- one He atom on free-standing monolayer 1H-MoS2 with a vacancy of one Mo and all its six S neighbours: rev-vdW-DF2 on r²SCAN+rVV10 geometries (remark: r2SCAN+rVV10 missed its lab check on the few such cases measured; the empty opening is metastable; partly strain, at r2SCAN+rVV10's lattice constant) energy relative to the free gas (at the transition state for passing through) 0.46 eV, barrier to pass through the sheet from its physisorption well 0.49 eV